Relaxed structures from a DFT study of BH2 adsorbed on Ir(211) precovered with 14.6 F per nm²

They can include metastable forms and reference structures, such as a clean host or a free molecule. Learned potentials proposed many of the starting structures, and made any amorphous part.

A slab (BF16H2Ir72), relaxed in rev-vdW-DF2 with the first 36 atoms held:
91
Lattice="10.5678 0 0 -2.1136 10.3543 0 0 0 25" pbc="T T F"
Ir 9.511 0.863 6
Ir 7.397 2.589 6
Ir 5.284 4.314 6
Ir 3.17 6.04 6
Ir 1.057 7.766 6
Ir -1.057 9.492 6
Ir 3.523 0 6.788
Ir 1.409 1.726 6.788
Ir -0.705 3.451 6.788
Ir 7.75 5.177 6.788
Ir 5.636 6.903 6.788
Ir 3.523 8.629 6.788
Ir 5.988 0.863 7.575
Ir 3.875 2.589 7.575
Ir 1.761 4.314 7.575
Ir -0.352 6.04 7.575
Ir 8.102 7.766 7.575
Ir 5.988 9.492 7.575
Ir 0 0 8.363
Ir 8.454 1.726 8.363
Ir 6.341 3.451 8.363
Ir 4.227 5.177 8.363
Ir 2.114 6.903 8.363
Ir 0 8.629 8.363
Ir 2.466 0.863 9.151
Ir 0.352 2.589 9.151
Ir 8.806 4.314 9.151
Ir 6.693 6.04 9.151
Ir 4.579 7.766 9.151
Ir 2.466 9.492 9.151
Ir 7.045 0 9.938
Ir 4.932 1.726 9.938
Ir 2.818 3.451 9.938
Ir 0.705 5.177 9.938
Ir -1.409 6.903 9.938
Ir 7.045 8.629 9.938
Ir 9.499 0.845 10.718
Ir 7.379 2.565 10.728
Ir 5.271 4.298 10.72
Ir 3.151 6.017 10.728
Ir 1.042 7.75 10.718
Ir -1.069 9.477 10.72
Ir 1.401 1.722 11.5
Ir 9.851 3.429 11.504
Ir 7.751 5.154 11.484
Ir 5.613 6.899 11.485
Ir 3.503 8.612 11.504
Ir 1.407 10.346 11.5
Ir 5.986 0.863 12.347
Ir 3.869 2.581 12.321
Ir 1.761 4.311 12.347
Ir -0.347 6.02 12.287
Ir 8.126 7.795 12.333
Ir 5.968 9.492 12.287
Ir 0.036 0.042 13.022
Ir 8.487 1.76 13.04
Ir 6.365 3.486 13.034
Ir 4.256 5.208 13.034
Ir 2.14 6.942 13.04
Ir 0.034 8.672 13.022
Ir 2.479 0.879 13.8
Ir 0.369 2.612 13.806
Ir 8.818 4.327 13.798
Ir 6.672 6.015 13.779
Ir 4.589 7.78 13.798
Ir 2.485 9.513 13.806
Ir 4.836 1.648 14.614
Ir 2.761 3.343 14.614
Ir 0.596 5.107 14.608
Ir 4.885 10.234 14.608
Ir 9.008 6.797 14.687
Ir 6.972 8.46 14.686
F 8.243 1.448 15.096
F 6.108 3.211 15.123
F 4.037 4.902 15.122
F 1.884 6.641 15.096
F -0.271 8.321 15.079
F 8.207 10.027 15.079
H 6.283 5.536 15.327
F 2.109 0.426 15.626
F 0.025 2.164 15.638
F 8.455 3.905 15.65
F 4.249 7.339 15.65
F 2.116 9.085 15.638
B 7.184 6.644 15.757
F 5.888 0.744 16.179
F 3.751 2.438 16.236
F 1.665 4.192 16.179
F -0.484 5.93 16.238
F 5.907 9.341 16.238
H 7.034 6.463 16.93

A slab (BF16H2Ir72), relaxed in rev-vdW-DF2 with the first 36 atoms held:
91
Lattice="10.5678 0 0 -2.1136 10.3543 0 0 0 25" pbc="T T F"
Ir 9.511 0.863 6
Ir 7.397 2.589 6
Ir 5.284 4.314 6
Ir 3.17 6.04 6
Ir 1.057 7.766 6
Ir -1.057 9.492 6
Ir 3.523 0 6.788
Ir 1.409 1.726 6.788
Ir -0.705 3.451 6.788
Ir 7.75 5.177 6.788
Ir 5.636 6.903 6.788
Ir 3.523 8.629 6.788
Ir 5.988 0.863 7.575
Ir 3.875 2.589 7.575
Ir 1.761 4.314 7.575
Ir -0.352 6.04 7.575
Ir 8.102 7.766 7.575
Ir 5.988 9.492 7.575
Ir 0 0 8.363
Ir 8.454 1.726 8.363
Ir 6.341 3.451 8.363
Ir 4.227 5.177 8.363
Ir 2.114 6.903 8.363
Ir 0 8.629 8.363
Ir 2.466 0.863 9.151
Ir 0.352 2.589 9.151
Ir 8.806 4.314 9.151
Ir 6.693 6.04 9.151
Ir 4.579 7.766 9.151
Ir 2.466 9.492 9.151
Ir 7.045 0 9.938
Ir 4.932 1.726 9.938
Ir 2.818 3.451 9.938
Ir 0.705 5.177 9.938
Ir -1.409 6.903 9.938
Ir 7.045 8.629 9.938
Ir 9.486 0.841 10.726
Ir 7.385 2.568 10.725
Ir 5.262 4.291 10.727
Ir 3.152 6.019 10.727
Ir 1.045 7.746 10.723
Ir -1.074 9.473 10.72
Ir 1.367 1.724 11.444
Ir 9.853 3.44 11.504
Ir 7.748 5.18 11.494
Ir 5.628 6.89 11.503
Ir 3.522 8.604 11.481
Ir 1.397 10.352 11.453
Ir 1.768 4.301 12.338
Ir -0.347 6.033 12.336
Ir 8.103 7.767 12.334
Ir 5.981 9.49 12.336
Ir 5.995 0.885 12.357
Ir 3.9 2.596 12.354
Ir 0.054 0.037 13.039
Ir 8.497 1.766 13.04
Ir 6.393 3.51 13.017
Ir 4.266 5.223 13.037
Ir 2.143 6.947 13.04
Ir 0.024 8.66 13.035
Ir 2.462 0.853 13.782
Ir 0.383 2.587 13.799
Ir 8.827 4.335 13.796
Ir 6.716 6.064 13.797
Ir 4.59 7.784 13.804
Ir 2.468 9.464 13.814
Ir 2.716 3.331 14.618
Ir 0.642 5.069 14.611
Ir 9.089 6.811 14.617
Ir 6.972 8.547 14.61
Ir 4.865 10.235 14.617
Ir 4.791 1.559 14.74
F 6.079 3.118 15.03
F 8.246 1.443 15.085
F 3.995 4.903 15.073
F 1.874 6.667 15.12
F 8.307 10.065 15.115
F -0.209 8.383 15.159
H 2.103 9.077 15.412
B 1.37 10.344 15.43
F 0.049 2.143 15.645
F 8.451 3.893 15.624
F 6.351 5.605 15.622
F 4.223 7.372 15.651
F 1.64 4.19 16.224
F -0.466 5.898 16.204
F 7.992 7.616 16.208
F 5.915 9.352 16.228
F 5.953 0.711 16.291
F 3.761 2.547 16.298
H 0.948 10.296 16.546

A slab (F16Ir72), relaxed in rev-vdW-DF2 with the first 36 atoms held:
88
Lattice="10.5678 0 0 -2.1136 10.3543 0 0 0 25" pbc="T T F"
Ir 9.511 0.863 6
Ir 7.397 2.589 6
Ir 5.284 4.314 6
Ir 3.17 6.04 6
Ir 1.057 7.766 6
Ir -1.057 9.492 6
Ir 3.523 0 6.788
Ir 1.409 1.726 6.788
Ir -0.705 3.451 6.788
Ir 7.75 5.177 6.788
Ir 5.636 6.903 6.788
Ir 3.523 8.629 6.788
Ir 5.988 0.863 7.575
Ir 3.875 2.589 7.575
Ir 1.761 4.314 7.575
Ir -0.352 6.04 7.575
Ir 8.102 7.766 7.575
Ir 5.988 9.492 7.575
Ir 0 0 8.363
Ir 8.454 1.726 8.363
Ir 6.341 3.451 8.363
Ir 4.227 5.177 8.363
Ir 2.114 6.903 8.363
Ir 0 8.629 8.363
Ir 2.466 0.863 9.151
Ir 0.352 2.589 9.151
Ir 8.806 4.314 9.151
Ir 6.693 6.04 9.151
Ir 4.579 7.766 9.151
Ir 2.466 9.492 9.151
Ir 7.045 0 9.938
Ir 4.932 1.726 9.938
Ir 2.818 3.451 9.938
Ir 0.705 5.177 9.938
Ir -1.409 6.903 9.938
Ir 7.045 8.629 9.938
Ir 9.499 0.847 10.725
Ir 7.382 2.565 10.729
Ir 5.268 4.295 10.721
Ir 3.15 6.02 10.729
Ir 1.043 7.751 10.725
Ir -1.079 9.464 10.729
Ir 1.397 1.711 11.504
Ir 9.856 3.428 11.507
Ir 7.748 5.151 11.469
Ir 5.61 6.896 11.469
Ir 3.501 8.617 11.507
Ir 1.397 10.339 11.504
Ir 5.983 0.867 12.348
Ir 3.872 2.585 12.323
Ir 1.767 4.31 12.348
Ir -0.345 6.019 12.283
Ir 8.116 7.783 12.315
Ir 5.966 9.495 12.283
Ir 8.485 1.763 13.047
Ir 6.37 3.503 13.041
Ir 4.272 5.216 13.041
Ir 2.144 6.941 13.047
Ir 0.032 0.043 13.051
Ir 0.035 8.668 13.051
Ir 2.481 0.881 13.802
Ir 0.369 2.61 13.808
Ir 8.799 4.347 13.797
Ir 6.719 6.073 13.754
Ir 4.612 7.765 13.796
Ir 2.483 9.512 13.808
Ir 4.841 1.658 14.617
Ir 2.77 3.349 14.617
Ir 0.582 5.107 14.605
Ir 9.025 6.809 14.58
Ir 6.98 8.479 14.579
Ir 4.888 10.221 14.606
F 8.246 1.439 15.099
F 6.101 3.249 15.111
F 4.076 4.903 15.111
F 1.874 6.642 15.099
F -0.294 8.35 15.111
F 8.24 10.011 15.111
F 2.126 0.446 15.634
F 0.022 2.174 15.642
F 8.43 3.922 15.64
F 4.27 7.318 15.64
F 2.126 9.085 15.642
F 5.905 0.743 16.171
F 3.759 2.447 16.238
F 1.66 4.208 16.171
F -0.588 5.953 16.2
F 5.95 9.243 16.2
